Calculated properties

| Compound | Case | Method | Remark | Activation energy for migration of the Ta–vacancy pair on Mo sites along [-111] [eV] | Activation energy for migration of the Ta–vacancy pair on Mo sites along [1-12] [eV] |
|---|---|---|---|---|---|
| interphase-boundary diffusion of Ta along coincidence-matched Mo(110)/Ti-terminated TiN(111) | matched at 14:13 surface cells, rotated by 0.8°, TiN strained by 0.2% and -2.7% | RPBE | the same calculation in r2SCAN missed its lab check; an idealized interface | 1.48 | 1.48 |